[PBEsol] B2NAs (space group Cm): density of electronic states g(E) within roughly 0.2 eV on either side of the Fermi level = 0.203 states/eV per atom, average Fermi velocity = 5.134 10⁵ m/s